Task: estimate the RPBE ΔSCF on r2SCAN+rVV10 geometries result for a surface Si atom (bonded to 3 Co and 3 Si, and to F of the adsorbate; level with the adsorbate-free surface's top heavy atom) beside reacted BF3 (split into BF2 (on Co) and F (on Si)) on CoSi$_2$(111) (bare, Si-Co-Si termination) (adsorption density 0.91 nm⁻²) (remark: its lab check passed, but had no case like this; other products may be lower).
Answer: Si 2p3/2 core-level binding energy (CLBE, Fermi-level reference, aligned to one measured peak) 99.78 eV and Si 2p3/2 BE shift from the substrate signal 0.29 eV

Task: estimate the optB88-vdW//r2SCAN+rVV10 result for the reaction Ru(tmm)(CO)3 → C7H5O3Ru* + H* (by C-H scission; Ru(tmm)(CO)3 = tricarbonyl(trimethylenemethane)ruthenium) at a full inhibitor layer of 2,2,6,6-tetramethyl-3,5-heptanedione (enol) (bound by Hthd → C11H19O2* + ½ H2; 1.9 per nm²) on Ru (0001), bare (surface cell area 1.57 nm²) (remark: not checked against measurements; an unconfirmed saddle; the inhibitors move aside, over an unknown barrier; the top may be a constrained point on the way into the layer).
Answer: apparent activation energy relative to the separated reactants 1.75 eV, barrier height measured from the adsorbed state 2.48 eV and increase in TS energy caused by the inhibitor, relative to the uninhibited surface, each at its best site 4.47 eV

Task: estimate the HSE06-D3//r2SCAN+rVV10 result for AlEt3 adsorbed on amorphous Si3N4 with 4.3 NH2 and 4.3 NH per nm² (coverage 0.86 per nm², intact) (remark: not checked against measurements; one small patch, and a learned potential made the glass; counts from the monomer, though the vapour can be largely dimers; the surface is metastable, as it has a lower form).
Answer: adsorption energy (negative if bound) -1.94 eV

Task: estimate the r2SCAN+rVV10 result for SiMe4 adsorbed on bare W(110) (coverage 0.88 per nm², intact).
Answer: net QTAIM charge of the adsorbate -0.05 e and adsorption-induced work function change -0.84 eV